compound	symmetry	method	calculated direct gap E_g^dir [eV]
Cl₆LuRh	P312	HSE06	3.46